Computed values

Mn$_{2}$O$_{3}$F (C2, no. 5)
functional: HSE06
calculated electronic band gap: 0.52 eV

Ca$_{2}$SiN$_{2}$ (Cmce, no. 64)
functional: r2SCAN
density of states at the Fermi energy: 0.044 per eV per atom

Zr$_{2}$SiAsS$_{2}$ (P$\bar{4}$m2, no. 115)
functional: r2SCAN
E$_{form}$: -1.32 eV/atom

Cr$_{3}$RuN (Pm$\bar{3}$m, no. 221)
functional: r2SCAN
interband ε$_{2}$ at 3 eV: 14
interband ε$_{2}$ at 5 eV: 8.8